Calculated properties

* Pb4CsAs3 [P4/mmm]: DFT (PBEsol) near-Fermi-level density of states (DOS, window half-width ≈ 0.2 eV) 0.285 states/eV per atom
* AlZn [R-3m], +3% (0001) biaxial strain: PBE+D3 (remark: without LO-TO splitting) highest Γ-point phonon frequency 307 cm^-1